Computed values

crystal; system; functional; remark; result
bare tetragonal W2N(001), of the β-Mo2N type; ordered monolayer of the amine C4H11N (R-NH2 → RNH2*, R = butyl); BEEF-vdW on rev-vdW-DF2 geometries; "not checked against measurements; the uncoated surface has a lower, rebuilt form; a small difference, which magnifies errors"; differential reaction energy per molecule from 3.64 to 5.46 molecules/nm² (negative = favorable) -0.9 eV
bare tetragonal SrTiO3(001), TiO2-ended; ordered monolayer of the thiol C12H26S (R-SH → RS* + H*, R = dodecyl, H* on a surface anion); optB88-vdW on rev-vdW-DF2 geometries; "not checked against measurements; a small difference, which magnifies errors; at one density or more, protons moved, so the layer isn't quite the equation's product"; differential reaction energy per molecule from 3.30 to 4.95 molecules/nm² (negative = favorable) -2.6 eV